Simulation summary

BLYP run on tetragonal ordered Hf0.5Ti0.5O2 in P-4m2 finished: calculated bandgap = 2.3 eV; vs experiment: Hf0.5Ti0.5O2 (orthorhombic, Pbcn): optical gap 3.42 eV (film, as deposited, indirect allowed transition, XPS Hf:Ti 0.48:0.52, optical absorption)
DFT (PBE) run on MgRuP2 in R3m, on the lattice of CdRuP2 finished: calculated bandgap = 0.0 eV
rSCAN run on monoclinic lithium chromium oxide (LiCrO2) in C2/m finished: calculated bandgap = 2.5 eV
DFT (PBE) run on hexagonal gallium chromium phosphide (GaCrP) in P-62m, +0.8% uniaxial strain along [1-100] finished: calculated bandgap = 0.0 eV